## HfO2(-111) (monoclinic, hydroxylated, terminal OH 2.3/nm², bridging OH 2.3/nm²), reaction [C4H9S]* + HfCl4 → Cl* + [C4H9S]HfCl3 at a full inhibitor layer of butanethiol (bound by BuSH + OH* → C4H9S* + H2O; 3.8 per nm²), less one molecule per cell,, 1.31 nm² cell
optB88-vdW//r2SCAN+rVV10 results
remark: not checked against measurements
reaction energy (from the separated reactants to the separated products): 0.70 eV